Simulation summary

Task: estimate the DFT (r2SCAN) result for a Zn atom (bonded to 3 O; to 4 O without the defect; 1.61 Å from the defect) at an O vacancy with one H 2.5 Å away (charge -1; as H on metal; the missing O was bonded to 1 Ga and 3 Zn; the metals nearest to the vacant site are Ga at 1.6 Å, Zn at 1.6 Å, Zn at 1.7 Å, Zn at 2.5 Å and Ga at 3.2 Å) in a-GaZnO (Ga:Zn = 1:5) (remark: not checked against measurements; a learned potential made the glass; metals trap two of the electrons, and in HSE06 such forms are almost never as stable as charge +1; without the cell's charged background, about 0.2 eV higher per unit of positive charge; with the core hole its sign may differ).
Answer: initial-state Zn 1s binding-energy shift (relative to its element's mean in the defect-free film) 0.74 eV and initial-state Zn 1s binding-energy shift (relative to the same atom without the defect) 0.34 eV

Q: What does DFT (r2SCAN) give for a Zn atom (bonded to 5 O; to 4 O without the defect; 3.15 Å from the defect) at an O vacancy (charge +2; the missing O was bonded to 1 In and 3 Zn; nearest metals Zn at 2.0 Å, Zn at 2.1 Å, Zn at 2.5 Å, In at 2.8 Å and In at 2.9 Å) in a-InZnO (In:Zn = 1:2) (remark: not checked against measurements; a learned potential made the glass; includes a lasting rearrangement of the glass; without the cell's charged background, about 0.2 eV higher per unit of positive charge; with the core hole its sign may differ)?
A: The initial-state Zn 1s binding-energy shift (relative to its element's mean in the defect-free film) is -0.21 eV and the initial-state Zn 1s binding-energy shift (relative to the same atom without the defect) is -0.28 eV.

Q: What does DFT (r2SCAN) give for a Zn atom (bonded to 4 O; 3.22 Å from the defect) at an O vacancy holding one H (charge -1; as H on metal; the missing O was bonded to 1 In and 3 Zn; nearest metals Zn at 1.8 Å, Zn at 2.0 Å, Zn at 2.2 Å, In at 2.7 Å and Zn at 3.0 Å) in a-InZnO (In:Zn = 1:5) (remark: not checked against measurements; a learned potential made the glass; it may ionize in a larger cell; metals trap two of the electrons, and in HSE06 such forms are almost never as stable as charge +1; includes a lasting rearrangement of the glass; without the cell's charged background, about 0.2 eV higher per unit of positive charge; with the core hole its sign may differ)?
A: The initial-state Zn 1s binding-energy shift (relative to its element's mean in the defect-free film) is 0.15 eV and the initial-state Zn 1s binding-energy shift (relative to the same atom without the defect) is -0.04 eV.

Task: estimate the DFT (r2SCAN) result for a Zn atom (bonded to 4 O; 3.50 Å from the defect) at an O vacancy holding one H (charge -1; as H on metal; the missing O was bonded to 2 In and 1 Ga; nearest metals In at 1.9 Å, Ga at 1.9 Å, In at 2.4 Å, Zn at 2.6 Å and Zn at 3.3 Å) in amorphous multicomponent oxide with In, Ga and Zn cations in a mole ratio of 2:1:3 (remark: not checked against measurements; a learned potential made the glass; it may ionize in a larger cell; metals trap two of the electrons, and in HSE06 such forms are almost never as stable as charge +1; without the cell's charged background, about 0.2 eV higher per unit of positive charge; with the core hole its sign may differ).
Answer: initial-state Zn 1s binding-energy shift (relative to its element's mean in the defect-free film) -0.14 eV and initial-state Zn 1s binding-energy shift (relative to the same atom without the defect) -0.30 eV